Calculated properties

compound, space group, functional, enthalpy of formation [eV/atom]
LiSrN2, Amm2, r2SCAN, -0.4
CsSbTe2, R-3m, PBE, -0.5
Ga2AlO2, P-3m1, r2SCAN+rVV10, -1.9
SrYCuSe3, Cmcm, r2SCAN, -1.8
Ga2MgSe4, R-3m, r2SCAN+rVV10, -0.9
AlLiF4, C2/c, r2SCAN, -3.6
Rb2I6BrCl, P1, r2SCAN+rVV10, -0.8
Zn2Rh3Y, Cmmm, r2SCAN, -0.5